Calculated properties

r2SCAN+rVV10 run on hydroxylated (101) face of α-cristobalite SiO2 with 4.9 OH nm⁻² present as single silanols, band of the bend of CH bonded to two C and Ru (mixed with the wag of CH2 bonded to two C; the 2nd highest in wavenumber of 8 such; one mode per cell) at the reacting site after the step Ru(chd)(CO)3 → Ru(chd)(CO)2* + CO (chd = 1,3-cyclohexadiene), in-plane cell area of 1.6 nm² (remark: such values missed their lab check in r2SCAN+rVV10; the product may have lower forms) finished: harmonic wavenumber = 1350 cm-1, harmonic wavenumber with D in place of H = 1167 cm-1